Computed values

Q: What does DFT-r2SCAN give for tetragonal barium ferroniobate in P4/mmm?
A: The mean atomic volume is 13 Å³ per atom.